Simulation summary

r2SCAN meta-GGA gives Sr₈Ti₇VN₁₆ (P4mm) a magnetic moment per atom of 0.00 μ_B/atom.

r2SCAN+rVV10 gives SbTe₂ (P3̄m1) a magnetic moment per atom of 0.00 μ_B/atom.

r2SCAN+rVV10 gives Ag₃AlP₂ (P2) a magnetic moment per atom of 0.00 μ_B/atom.

r2SCAN+U gives CaMnFe₄O₈ (F4̄3m) a magnetic moment per atom of 1.07 μ_B/atom.

r2SCAN meta-GGA gives Sc3NbO (Pm-3m) a magnetic moment per atom of 0.21 μ_B/atom.

r2SCAN meta-GGA gives BaMo₂O₆ (Pnma) a magnetic moment per atom of 0.00 μ_B/atom.

HSE06 hybrid DFT gives Sr2Fe3O6Se (I-42m) a magnetic moment per atom of 0.00 μ_B/atom.

r2SCAN+U gives SrVF₄ (Cmc2₁) a magnetic moment per atom of 0.00 μ_B/atom.

r2SCAN meta-GGA predicts that Cu₃SiO₃ (P1) has a magnetic moment per atom of 0.00 μ_B/atom.

r2SCAN meta-GGA predicts that Sc4MnNi (F-43m) has a magnetic moment per atom of 0.00 μ_B/atom.

r2SCAN meta-GGA predicts that V₃Fe₅Zn₂ (Pmma) has a magnetic moment per atom of 0.00 μ_B/atom.

r2SCAN+rVV10 gives AlO(NO₃) (Cmme) a magnetic moment per atom of 0.00 μ_B/atom.

r2SCAN meta-GGA gives InGa5N4 (R3m) a magnetic moment per atom of 0.00 μ_B/atom.

r2SCAN+rVV10 predicts that Sr₆(O₂)₇ (C2/m) has a magnetic moment per atom of 0.00 μ_B/atom.

r2SCAN meta-GGA predicts that CuHfF₂ (P4/mmm) has a magnetic moment per atom of 0.00 μ_B/atom.

r2SCAN meta-GGA gives Mg17In10O28(O2)4 (Cm) a magnetic moment per atom of 0.00 μ_B/atom.

r2SCAN+U gives Cu3FeSc3RhO9 (P3m1) a magnetic moment per atom of 0.00 μ_B/atom.

r2SCAN meta-GGA gives YCu₃O₆ (I4₁/a) a magnetic moment per atom of 0.00 μ_B/atom.

r2SCAN meta-GGA gives TiMn₂ (I4/mmm) a magnetic moment per atom of 0.00 μ_B/atom.

r2SCAN+U gives Al₃MoO₆ (R3) a magnetic moment per atom of 0.00 μ_B/atom.

r2SCAN meta-GGA predicts that Cu₂Co₃O₅ (P3m1) has a magnetic moment per atom of 0.00 μ_B/atom.

r2SCAN meta-GGA gives Cu2WO6 (P1) a magnetic moment per atom of 0.00 μ_B/atom.

r2SCAN+rVV10 predicts that Ti₂Ni₃Bi₃ (Cm) has a magnetic moment per atom of 0.00 μ_B/atom.

r2SCAN+rVV10 predicts that Mn₂Sc₂S₅ (I4̄) has a magnetic moment per atom of 0.00 μ_B/atom.

r2SCAN+rVV10 predicts that ordered Ge₀.₅Si₀.₅ (R3̄m) has a magnetic moment per atom of 0.00 μ_B/atom.

r2SCAN meta-GGA predicts that KLi₂Ca₄Fe₈As₈P₄ (C2/m) has a magnetic moment per atom of 0.00 μ_B/atom.

r2SCAN meta-GGA gives Ti3MoN5 (C2/m) a magnetic moment per atom of 0.00 μ_B/atom.

r2SCAN+rVV10 gives TiSbTe₄ (C2/m) a magnetic moment per atom of 0.00 μ_B/atom.

r2SCAN meta-GGA gives RaBaSiO4 (Pnma) a magnetic moment per atom of 0.00 μ_B/atom.

r2SCAN meta-GGA predicts that Ti₃SiN₂ (P6₃/mmc) has a magnetic moment per atom of 0.00 μ_B/atom.

r2SCAN meta-GGA predicts that NiAs-type IrSn (P6₃/mmc) has a magnetic moment per atom of 0.00 μ_B/atom.

r2SCAN meta-GGA predicts that Nb5CuB3 (P4/mbm) has a magnetic moment per atom of 0.00 μ_B/atom.